## Mo (110), bare, reaction MoO2(acac)2 → MoO(acac)2* + O* (MoO2(acac)2 = bis(acetylacetonato)dioxomolybdenum) at a full inhibitor layer of bis(dimethylamino)dimethylsilane (bound by SiMe2(NMe2)2 → SiC6H17N2* + ½ H2; 2.0 per nm²), lateral cell area: 1.54 nm²
rev-vdW-DF2//r2SCAN+rVV10 results
remark: not checked against measurements; the inhibitors move aside, over an unknown barrier
reaction energy (from the separated reactants to the adsorbed products): -0.63 eV

## cyclo[CH(CH3)CH2CH2CH2CH2]* + * → cyclo[C(CH3)CH2CH2CH2CH2]* + H* over Rh(211)
RPBE//rev-vdW-DF2 results
remark: not checked against measurements
reaction energy (each species adsorbed separately): 0.01 eV

## reaction SiCl* → Cl* + Si* on Ni/Si-terminated NiSi(010) (axes b < a < c)
rev-vdW-DF2 results
remark: not checked against measurements
reaction energy (each species adsorbed separately): 0.02 eV

## the reaction SiH2CH3* → CH3* + SiH2* on Si-terminated C49-TiSi2(021) (axes a < c < b)
optB88-vdW//rev-vdW-DF2 results
remark: not checked against measurements
reaction energy (each species adsorbed separately): 0.09 eV

## hydroxylated α-cristobalite SiO2(101) with 4.9 single silanols per nm², reaction O-InMe2* + O3 → O-InMe(OOOMe)* (oxidant's insertion; following O-H* + InMe3 → O-InMe2* + CH4; the grafted In is bonded to one O and one OH of the surface), 1.63 nm² slab cell
r2SCAN+rVV10 results
remark: not checked against measurements
reaction energy (from the separated reactants to the product): -2.71 eV
reaction energy (from the separated reactants to the product, at the best site found): -3.04 eV

## SiF_ads + H_ads -> HF_ads + Si_ads on TaSi2(10-12) (Si-terminated)
r2SCAN+rVV10//rev-vdW-DF2 results
remark: not checked against measurements
reaction energy (each species adsorbed separately): 1.80 eV

## Si(111), with one Cl on each top Si atom, etch step (*Si)2SiCl2 → the surface without it + SiCl2(g) (SiCl2 leaving; once the site has reacted with 1 HCl), 1.15 nm² cell
r2SCAN+rVV10 results
remark: this method missed its lab check on desorption; includes the strain of a crowded layer
reaction energy (to the separated products): 2.18 eV
desorption energy of the gaseous product: 0.39 eV

## *NH3 + *O → *NH2 + *OH on the mixed Al/Rh-terminated RhAl(110) surface
r2SCAN+rVV10//rev-vdW-DF2 results
remark: not checked against measurements
reaction energy (each species adsorbed separately): 0.27 eV

## surface dissociation step CH3N(CH)CH2CH2N(CH3)CH3* + * → CH3N(CH)CH2CH2N(CH2)CH3* + H* on Al/Co-terminated CoAl(110)
RPBE//rev-vdW-DF2 results
remark: not checked against measurements
reaction energy (each species adsorbed separately): 0.36 eV

## W (110), bare, reaction MoO2Cl2 → MoOCl2* + O* at a full inhibitor layer of butanethiol (bound by BuSH → C4H9* + S* + ½ H2; 2.7 per nm²), lateral cell area: 1.48 nm²
rev-vdW-DF2//r2SCAN+rVV10 results
remark: not checked against measurements; the inhibitors move aside, over an unknown barrier
reaction energy (from the separated reactants to the adsorbed products): -2.80 eV

## elementary step *BO → *B + *O on Ir(211)
rev-vdW-DF2 results
remark: not checked against measurements
reaction energy (each species adsorbed separately): 0.23 eV

## Cu (111), bare, reaction SiMe2(C2H4CF3)(NMe2) → C7H15F3NSi* + H* (by C-H scission; SiMe2(C2H4CF3)(NMe2) = (dimethylamino)dimethyl(3,3,3-trifluoropropyl)silane), lateral cell area: 0.88 nm²
optB88-vdW//r2SCAN+rVV10 results
remark: not checked against measurements
reaction energy (from the separated reactants to the adsorbed products): -0.24 eV

## the reaction CH3NC(CH2)NCH3* → CH3NCNCH3* + CH2* on Si-terminated CoSi2(111) precovered with 16.1 Si per nm², 1.12 nm² cell
RPBE//rev-vdW-DF2 results
remark: not checked against measurements
reaction energy (each species adsorbed separately): 0.81 eV

## the reaction Al(C2H5)Br* → Al(C2H5)* + Br* on Al-terminated Al3Ta(110)
rev-vdW-DF2 results
remark: this method puts whole depositions too far uphill
reaction energy (each species adsorbed separately): 0.40 eV

## AlH(N(CH3)3)* decomposition to AlH* and N(CH3)3* over Ru(0001)
r2SCAN+rVV10//rev-vdW-DF2 results
remark: this method puts whole depositions too far uphill
reaction energy (each species adsorbed separately): 0.47 eV

## fluorinated m-HfO2(-111), F areal density 18.3 × 10¹⁴ cm⁻², etch step *HfF5 + *O + HF(g) + H2O(g) → *HfF5-F + *O-H + H2O(g) (HF splitting its H-F bond over HfF5 and O, with H2O as the proton's relay), lateral cell area of 1.31 nm²
RPBE//r2SCAN+rVV10 results
remark: not checked against measurements; other bonds change too; the product isn't quite the equation's; the surface is metastable, as it has a lower form
reaction energy (from the separated reactants to the separated products): 0.87 eV
reaction energy (from the separated reactants to the adsorbed products, before desorption): 0.85 eV
desorption energy of the gaseous product: 0.03 eV